Calculated properties

rVV10 predicts that the SnS2 (110) surface [I-42d, tetragonal] (13.0 Å thick layer) has a calculated smallest direct gap of 1.376 eV. Measurements on bulk SnS2 (CdI2 type (C6), P-3m1) find a smallest direct gap of 2.88 eV (direct transition, optical absorption).
rev-vdW-DF2 predicts that the Ta3Hf2 (100) surface [C2/m, monoclinic] (20.7 Å thick layer) has a surface energy of 2.15 J/m2.
LDA gives the (10-11) surface of ScInO3 [R-3] (13.2 Å film) a calculated band gap of 2.39 eV.
MACE-MPA-0 (machine-learned potential) predicts that CuZnCd2Mg2O6 [Cm, monoclinic] has a shear modulus (Hill average) of 28.43 GPa, a Young's modulus (Hill average) of 78.12 GPa, a highest zone-centre vibration of the computed cell of 518.2 cm⁻¹ and an energy of mixing from MgCdZnO3 and MgCdCuO3 in the P1 structure of 1.095 meV/atom.
HSE06@PBE predicts that the PtK2H4 (100) surface [I4/mmm, tetragonal] (11.3 Å thick layer) has an electron affinity of 2.10 eV.
SCAN gives the point defect V_Al^0 (site 5 of 6) in Al12NbTa2Ti [Pmmm, orthorhombic] (32 atoms/cell) a density of states within about 0.4 eV of the Fermi level of 0.364 states/eV per atom.
GGA-PBEsol gives AlScN2 [I41/amd, tetragonal] a formation energy of -1.62 eV/atom.
GGA-PBEsol predicts that ZrS2 [P21/c, monoclinic] has a formation energy of -1.58 eV/atom. Measurements on ZrS2 (P-3m1) find a formation enthalpy of -1.956 eV/atom (298 K).
GGA-PBEsol predicts that Si3Ge5 [P1, triclinic] has a density of states within about 0.4 eV of the Fermi level of 0.167 states/eV per atom.
LDA predicts that a sheet of CdCaBr4 [C2/m, monoclinic] (1L) has an ionization energy of 7.58 eV.
rVV10 predicts that Ge3Sb2Se6 [R3m, rhombohedral] has a density of states within about 0.4 eV of the Fermi level of 0.184 states/eV per atom.
GGA-PBEsol predicts that the rock-salt AlN (001) surface (10.1 Å thick layer) has an ionization energy of 4.85 eV. As measured, AlN (P63mc) has an ionisation energy of 9.5 eV (air-exposed epitaxial film, unchanged after sputter and anneal, synchrotron ARUPS).